First-principles data

According to PBE+U, MnFeS2O8 (space group C2/m) (1 + 1 superlattice) has a largest spin moment on one atom of 4.690 μB.

At the r2SCAN level, an isolated sheet of MnS2 (remark: not the ground state) shows a largest spin moment on one atom of 2.928 μB.